Crystal  Space group  Case  Functional  Remark  Result
K2La2Hf3O10  I4/mmm  -  DFT (PBE)  -  volumetric mass density 6.732 g/cm^3; nearest-neighbor distance averaged over all atoms 2.168 Å; lattice parameter a 4.069 Å; c-axis lattice parameter 31.32 Å; first-shell ⟨d⟩ at the Hf site 2.011 Å
ordered W0.6Mo0.4  Fmmm, #69  biaxially strained by -1.2% in the (100) plane  DFT (PBEsol)  -  atomic volume 15.3 A^3/atom
HfMoN2  P-3m1, #164  -  r2SCAN meta-GGA  -  atomic volume 10.9 A^3/atom
ScYAl2N4  P2/m, #10  -4.5% (010) biaxial strain, out-of-plane dimension fixed  SevenNet-0+D3(BJ) (machine-learned potential)  -  strain energy per atom 78.20 meV/atom; average in-plane stress (tensile positive) -27.57 GPa
Ge5Si  P3m1, #156  biaxially strained by +2.25% in the (11-20) plane  GFN1-xTB (tight binding)  without LO-TO splitting  top zone-centre optical mode 304 cm-1
ZrNb  Cmmm, #65  -  MACE-MPA-0 (machine-learned potential)  -  bulk modulus B 112 GPa
LuZnTlC2  P-4m2  -  r2SCAN meta-GGA  doubtful  mean density of states in a window of roughly ±0.2 eV centred on E_F 0.246 states/eV per atom
LiMg6GaO8  P4/mmm  -  DFT (PBE)  -  calculated lowest direct band-gap energy E_dir 2.897 eV
C40 tantalum disilicide  P6422, #181  +1.5% uniaxial deformation along [1-100]  r2SCAN meta-GGA  -  mean density of states in a window of roughly ±0.2 eV centred on E_F 0.322 states/eV per atom; strain energy per atom 3.502 meV/atom; uniaxial normal stress (compression negative) 5.126 GPa
Pb2HfSnO6  I4/m  +0.8% biaxial strain in the (100) plane  DFT (PBEsol)  -  atomic volume 13.7 A^3/atom
NaOH  Pbcm  +1.5% biaxial strain in the (010) plane  HSE06@PBE  -  calculated band gap 5.11 eV
TaNbMoP3  P3m1, #156  -  DFT (PBEsol)  -  enthalpy of formation -0.94 eV atom⁻¹
ordered W0.25Mo0.75S2  P-6m2, #187  -  DFT (PBE)  doubtful: it includes the strain energy of another functional's geometry  enthalpy of formation -0.93 eV atom⁻¹
Li2FeCo3O8  R3m, #160  -  DFT (PBE)  -  lattice parameter a 5.695 Å; c-axis lattice parameter 14.12 Å; volumetric mass density 4.704 g/cm^3; nearest-neighbor distance averaged over all atoms 1.874 Å
Cd4HgSe2Te3  Imm2  -0.5% biaxial strain in the (100) plane  DFT (PBE)  -  strain energy per atom 0.303 meV/atom; average in-plane stress (tensile positive) -0.302 GPa
Ti4SSe6Te  P3m1  -  r2SCAN meta-GGA  -  mean density of states in a window of roughly ±0.4 eV centred on E_F 0.292 states/eV per atom
Hf3SnO8  P-4m2  -  HSE06@PBE  -  calculated lowest direct band-gap energy E_dir 4.277 eV
YSc2B2N5  Immm, #71  -  DFT (PBEsol)  -  atomic volume 10.3 A^3/atom
ordered Al0.25In0.75  Pm-3m, #221  -  DFT (PBE)  doubtful  mean density of states in a window of roughly ±0.2 eV centred on E_F 0.524 states/eV per atom; average electron speed at the Fermi level 11.67 10⁵ m/s
Al5P3As2  R3m  -  DFT (PBE)  without LO-TO splitting  top zone-centre optical mode 452 cm-1
ordered Hf0.5Ti0.5Ge  Cmmm, #65  -  DFT (PBEsol)  -  longest Hf–X distance (X = first-shell neighbor) 3.082 Å
Ta2S5  C2/m  -  DFT (PBEsol)  -  enthalpy of formation -0.67 eV atom⁻¹
Ca3Zr2S4Te3  I4mm, #107  -  DFT (PBE)  -  enthalpy of formation -1.28 eV atom⁻¹
Co3NiGeSi3  R3, #146  -  PW91  -  calculated band gap 0.00 eV